DFT results

Formula	Symmetry	System	Functional	Remark	Result
Sn2ZrHf3S4Se8	Cm, No. 8	-	rev-vdW-DF2	doubtful: the gap is so narrow that the bands may be inverted	hole mass (harmonic mean over directions) 0.269 m_e
Co23B6	Fm-3m	Si substituting for Co (next to 3 B), 1 in 23	PET-OMat-S (machine-learned potential)	-	substitution energy -0.1 eV
Ag4SrGe2	Cmmm, No. 65	(100)-oriented surface, film thickness 8.8 Å	r²SCAN	doubtful	density of states within about 0.2 eV of the Fermi level 0.370 states/eV per atom
TiHf3N4	P4/mmm, No. 123	oxygen replacing nitrogen (next to 2 Hf and 4 Ti), 1-in-16 replacement	HSE06	-	substitution energy -1.5 eV
Ti3Zr5N8	P4/mmm, No. 123	niobium replacing zirconium (site 3 of 3), doped with 10% niobium	r²SCAN	-	density of states within about 0.4 eV of the Fermi level 0.397 states/eV per atom
MnLiNaBr2Cl2	Pm, No. 6	-	r²SCAN	-	bulk modulus 21 GPa
In5TiZr4	P4/mmm, No. 123	(110)-oriented surface, film thickness 4.4 Å	r²SCAN	-	work function 4.0 eV
palmierite-type Nb2Ba3O8	-	hafnium replacing niobium, 1-in-4 replacement	rVV10	-	net spin moment of the cell 1.001 μB; largest spin moment on one atom 0.193 μB
Ni5Fe2	R-3m, No. 166	(11-20)-oriented surface, film thickness 6.1 Å	PBEsol	-	net magnetic moment 1.3 μB/atom
Ni2Pt4Fe3	C2/m, No. 12	(100)-oriented surface, film thickness 7.8 Å	r²SCAN	-	surface energy 2.1 J/m2
PdMoTa2	P4/mmm, No. 123	(110)-oriented surface, film thickness 4.6 Å	HSE06	-	work function 4.3 eV
PtPd3Se8	C2/m	-	rev-vdW-DF2	-	volume 20 Å³/atom